Calculated properties

* Hf2S3Se [Cm]: PBE+D3(BJ) density 6.656 g cm⁻³, mean nearest-neighbour distance 2.546 Å, a-axis length 12.43 Å, unit cell dimension b 3.537 Å, lattice constant c 6.125 Å, cell angle beta (conventional cell) 99.68 degrees
* monoclinic aluminum niobate, -4.5% (001) biaxial strain, out-of-plane dimension fixed: HSEsol theoretical band gap 5.18 eV
* orthorhombic Ag$_2$PdO$_2$ [Immm, No. 71], shear strain of +2.25% between the [010] and [001] directions: LAK total energy per atom referenced to zero strain 0.248 meV per atom, shear stress component 0.165 GPa
* MgO [P42/mnm], +1% uniaxial strain along [001]: DFT (PBEsol) theoretical smallest direct gap 3.354 eV; vs experimental value: unstrained MgO (rocksalt, Fm-3m): band gap 7.5 eV (direct)